GGA-PBEsol predicts that AlGaIn2O6 [R3, rhombohedral] has a hole mass (harmonic mean over directions) of 1.937 m_e. GGA-PBEsol gives NbInO4 [P-4m2, tetragonal] (pressurized to 4 GPa) a hole mass (harmonic mean over directions) of 1.516 m_e. PET-MAD-S 1.6 (machine-learned potential) gives an ultrathin sheet of WSSe (-0.8% equibiaxial in-plane strain) (remark: without LO-TO splitting) a top optical phonon of 406 cm⁻¹. GGA-PBE predicts that ZnMgSSe [P3m1, trigonal] has a density of 3.565 g/cm³, a mean distance to the nearest neighbour of 2.442 Å, a lattice constant a of 4.033 Å, a lattice constant c of 26.55 Å and a mean distance from the Mg site to its 4 nearest neighbours of 2.517 Å. PBE+D3(BJ) gives Bi2Sb2Se3Te3 [R3m, rhombohedral] (biaxially strained by +2% in the (0001) plane) a lattice constant a of 4.290 Å, a lattice constant c of 57.00 Å, a density of 7.025 g/cm³, a mean distance to the nearest neighbour of 3.000 Å, a shortest distance from Bi to its first shell of neighbours of 2.904 Å and a longest distance from Bi to its first shell of neighbours of 3.073 Å. MACE-MPA-0 (machine-learned potential) predicts that Ti2ZrPb3O9 [Pm, monoclinic] has a volume of 14.8 Å³ per atom. WC gives SnSiC2 [P3m1, trigonal] a calculated band gap of 1.02 eV. As measured, K (Im-3m) has a bulk modulus of 3.2 GPa (300 K). r2SCAN+D4 predicts that K [Im-3m] has a bulk modulus of 3 GPa. WC predicts that an ultrathin sheet of Hf2TeSeS2 (+1% equibiaxial in-plane strain) has an ionization potential of 5.64 eV. PBE+D3(BJ) predicts that V2Mo2S5Se3 [P3m1, trigonal] (-0.8% uniaxial deformation along [1-100]) has a lattice constant a of 3.176 Å, a lattice constant c of 24.27 Å, a density of 5.384 g/cm³, a mean distance to the nearest neighbour of 2.395 Å, a shortest distance from Mo to its first shell of neighbours of 2.391 Å and a longest distance from Mo to its first shell of neighbours of 2.523 Å. PET-OMAD-S (machine-learned potential) gives Nb5TaCN5 [P3m1, trigonal] an energy of formation of -1.10 eV per atom. PBE+rVV10L gives NbBr5 [I4/m, tetragonal] (remark: doubtful) a hole mass (harmonic mean over directions) of 1.953 m_e.